triclinic Zn2MnNbO6 (zinc manganese niobium oxide) (space group P1, #1)
functional: r2SCAN+U
elastic constant (C45): -4.3 GPa
elastic constant (C46): 0.0 GPa
elastic constant (C56): 3.2 GPa